r²SCAN with HSE06 band edges predicts that substitutional magnesium on the aluminum site in trigonal Ag2InAlO4 (P-3m1) (remark: further charges may be stable) has a no. of unpaired electrons for defect charge 0 of 1 and a no. of unpaired electrons for defect charge -1 of 0.00.

r2SCAN gives the (001) surface of Cu2HgGeSe2S2 (C2) (ending in Se over Cu) a WF of 5.9 eV.

r2SCAN predicts that a neutral missing ruthenium atom in hollandite-type BaRu6O12 (site 8g at 0.08 0.6 0.25, Ru-rich) has a defect formation enthalpy ΔH_f of 1.9 eV.

r2SCAN gives the (100) surface of Hf2MnCo (P4/mmm) (ending in half a plane of Hf over MnCo) a specific surface energy of 2.3 J/m^2.

HSE06 gives substitutional fluorine on the tellurium site in tetragonal YAgTe2 (P-42_1m) (remark: further charges may be stable) a (+/-) thermodynamic transition level above the valence band edge of 1.33 eV and a (+/-) thermodynamic transition level below the conduction band edge of 0.12 eV.

DD-RSH-CAM predicts that substitutional molybdenum on the titanium site in rhombohedral Pb2ZrTiO6 (R3m) has a (-/2-) thermodynamic transition level above the valence band edge of 2.79 eV and a (-/2-) thermodynamic transition level below the conduction band edge of 1.57 eV.

PBE0 gives substitutional carbon on the aluminum site next to substitutional gallium on the aluminum site in alpha-Al2O3 a metastable (+/0) thermodynamic transition level above the valence band edge of 5.16 eV.

r²SCAN with HSE06 band edges gives Fe on Sn's site in Cu4CdZnSn2S8 (P-42m) (site 1d at 0.5 0.5 0) (remark: further charges may be stable) a (0/-) thermodynamic transition level above the valence band edge of 0.12 eV and a (0/-) thermodynamic transition level below the conduction band edge of 1.02 eV.